Calculated properties

Crystal	Symmetry	System	Method	Isotropic ¹⁷O HFCC [MHz]	Axial component of the ¹⁷O hyperfine tensor, (A∥ − A_iso)/2 [MHz]	¹⁷O NQCC [MHz]	EFG asymmetry parameter η	Atomic spin population (Voronoi partitioning) [electrons]	s contribution to the site's PAW-sphere spin magnetisation [electrons]
monoclinic HfO₂	P2₁/c	Y at the Hf position paired with Ta at the Hf position, charge +1, spin 1/2, about C1 symmetry, nucleus: O with 3 Hf at 2.03 to 2.15 Å, 2.76 Å from the atom with the most spin	DFT-HSE06	-9.46	-9.69	-1.29	0.87	0.055	0.002